A neutral vacant Pd site (next to 3 Al, 1 In and 9 Pd) in Al₂InPd₈ [P1̄] (33-atom cell) was studied in HISS, where its density of states within about 0.4 eV of the Fermi level equals 0.258 states/eV per atom.